Computed values

Calculations on Na3Se6U2Y (C2/m) with r²SCAN+rVV10 shifted to the HSE06 gap yield a refractive index in the long-wavelength limit of 2.73, a high-frequency dielectric constant ε_∞ of 7.47, a refractive index n (λ = 589 nm) of 2.24, a static electronic birefringence of 0.677, an optical anisotropy Δn (589 nm) of 0.259 and a direct optical absorption onset E_onset at 1 μm⁻¹ of 1.12 eV. Calculations on Se2TlY (P6_3/mmc) with r²SCAN+rVV10 shifted to the HSE06 gap yield a refractive index in the long-wavelength limit of 2.70, a high-frequency dielectric constant ε_∞ of 7.31, a refractive index n (λ = 589 nm) of 2.94, a static electronic birefringence of 0.105, an optical anisotropy Δn (589 nm) of 0.130 and a direct optical absorption onset E_onset at 1 μm⁻¹ of 3.14 eV. Calculations on As2SbSr3 (P-62m) with r²SCAN+rVV10 shifted to the HSE06 gap yield a refractive index in the long-wavelength limit of 2.93, a high-frequency dielectric constant ε_∞ of 8.57, a refractive index n (λ = 589 nm) of 3.04, a static electronic birefringence of 1.051, an optical anisotropy Δn (589 nm) of 1.095 and a direct optical absorption onset E_onset at 1 μm⁻¹ of 1.78 eV. Calculations on B5Be6FrNa2O15 (C2) with r²SCAN shifted to the HSE06 gap yield a refractive index in the long-wavelength limit of 1.56, a high-frequency dielectric constant ε_∞ of 2.43, a refractive index n (λ = 589 nm) of 1.57, a static electronic birefringence of 0.038, an optical anisotropy Δn (589 nm) of 0.039 and a constringence of 78. With r²SCAN shifted to the HSE06 gap, we obtain for LiMg2N4Tc (Pmn2_1) a refractive index in the long-wavelength limit of 2.41, a high-frequency dielectric constant ε_∞ of 5.81, a refractive index n (λ = 589 nm) of 2.58, a static electronic birefringence of 0.007, an optical anisotropy Δn (589 nm) of 0.005 and a constringence of 10. Calculations on CsAgZrSe2S (P21/m) with r²SCAN+rVV10 shifted to the HSE06 gap yield a refractive index in the long-wavelength limit of 2.58, a high-frequency dielectric constant ε_∞ of 6.64, a refractive index n (λ = 589 nm) of 2.99, a static electronic birefringence of 0.274, an optical anisotropy Δn (589 nm) of 0.627 and a direct optical absorption onset E_onset at 1 μm⁻¹ of 1.93 eV. With r²SCAN shifted to the HSE06 gap+SOC, we obtain for Bi2HfMgO6 (R3) a refractive index in the long-wavelength limit of 2.30, a high-frequency dielectric constant ε_∞ of 5.28, a refractive index n (λ = 589 nm) of 2.40, a static electronic birefringence of 0.059, an optical anisotropy Δn (589 nm) of 0.078 and a constringence of 17. Calculations on NiNpO6Tb (P-31c) with r²SCAN+U shifted to the HSE06 gap yield a refractive index in the long-wavelength limit of 2.21, a high-frequency dielectric constant ε_∞ of 4.87, a refractive index n (λ = 589 nm) of 2.32, a static electronic birefringence of 0.117, an optical anisotropy Δn (589 nm) of 0.145 and a direct optical absorption onset E_onset at 1 μm⁻¹ of 2.56 eV. Calculations on CaCl8Pu2 (C2/m) with r²SCAN+rVV10 shifted to the HSE06 gap yield a refractive index in the long-wavelength limit of 1.79, a high-frequency dielectric constant ε_∞ of 3.22, a refractive index n (λ = 589 nm) of 1.82, a static electronic birefringence of 0.085, an optical anisotropy Δn (589 nm) of 0.091 and a constringence of 46. Calculations on O9SrV3 (C222_1) with r²SCAN shifted to the HSE06 gap yield a refractive index in the long-wavelength limit of 2.19, a high-frequency dielectric constant ε_∞ of 4.80, a static electronic birefringence of 0.717, an optical anisotropy Δn (589 nm) of 1.392, a direct optical absorption onset E_onset at 1 μm⁻¹ of 1.61 eV and a calculated offset of the absorption onset above the band gap of 0.06 eV. Calculations on Rb2NaNbSe4 (Fddd) with r²SCAN+rVV10 shifted to the HSE06 gap yield a refractive index in the long-wavelength limit of 2.13, a high-frequency dielectric constant ε_∞ of 4.54, a refractive index n (λ = 589 nm) of 2.30, a static electronic birefringence of 0.032, an optical anisotropy Δn (589 nm) of 0.043 and a constringence of 7.3. Calculations on C4H4O2N2 (P21/c) with r²SCAN+rVV10 shifted to the HSE06 gap yield a refractive index in the long-wavelength limit of 1.99, a high-frequency dielectric constant ε_∞ of 3.95, a refractive index n (λ = 589 nm) of 2.18, a static electronic birefringence of 0.789, an optical anisotropy Δn (589 nm) of 1.079 and a constringence of 4.7. With r²SCAN shifted to the HSE06 gap, we obtain for ErCuW2O8 (P2/c) a refractive index in the long-wavelength limit of 2.42, a high-frequency dielectric constant ε_∞ of 5.84, a refractive index n (λ = 589 nm) of 2.78, a static electronic birefringence of 0.334, an optical anisotropy Δn (589 nm) of 0.553 and a direct optical absorption onset E_onset at 1 μm⁻¹ of 2.29 eV. Calculations on BaPd2S3 (P4_12_12) with r²SCAN shifted to the HSE06 gap yield a refractive index in the long-wavelength limit of 2.73, a high-frequency dielectric constant ε_∞ of 7.48, a refractive index n (λ = 589 nm) of 3.16, a static electronic birefringence of 0.398, an optical anisotropy Δn (589 nm) of 0.745 and a direct optical absorption onset E_onset at 1 μm⁻¹ of 2.26 eV. Calculations on O4RbTlU (I4mm) with r²SCAN shifted to the HSE06 gap yield a refractive index in the long-wavelength limit of 1.99, a high-frequency dielectric constant ε_∞ of 3.97, a refractive index n (λ = 589 nm) of 2.04, a static electronic birefringence of 0.033, an optical anisotropy Δn (589 nm) of 0.020 and a constringence of 26. With r²SCAN shifted to the HSE06 gap, we obtain for Cu3Na2O4 (C2/m) a refractive index in the long-wavelength limit of 2.18, a high-frequency dielectric constant ε_∞ of 4.76, a refractive index n (λ = 589 nm) of 2.32, a static electronic birefringence of 0.417, an optical anisotropy Δn (589 nm) of 0.568 and a constringence of 9.4.